Q: What does rev-vdW-DF2 give for MoO₂Cl₂(ads) on NH-precovered Mo(110) with a NH areal density of 10.7 × 10^14 cm⁻² (surface cell area 1.12 nm²) (remark: the layer rearranges into a higher form than its reference, and a lower one may exist)?
A: The nearest-neighbour distance from adsorbate Mo to surface Mo is 2.62 angstrom, the d_min(O–Mo), adsorbate O to surface Mo is 2.08 angstrom, the max. Mo-Cl bond length (adsorbate) is 2.42 angstrom and the max. Mo-O bond length (adsorbate) is 2.11 angstrom.